Simulation summary

crystal, symmetry, case, functional, result
RuTiCN, #186, -, MACE-MPA-0 (machine-learned potential), elastic constant C44 49.02 GPa; Hill-averaged Poisson ratio 0.330; polycrystalline longitudinal sound velocity 6.242 km s⁻¹; vt (polycrystal) 3.145 km s⁻¹; elastic Debye temperature θD 490.4 K
VTa2NbO8, Cmm2, -1% biaxial strain in the (001) plane, PBEsol, lattice parameter a 6.664 Å; cell parameter along the b axis 6.728 Å; lattice parameter c 6.025 Å; crystal density 7.791 g/cm³; mean nearest-neighbour distance 1.985 Å; shortest O–X distance (X in the first shell) 1.974 Å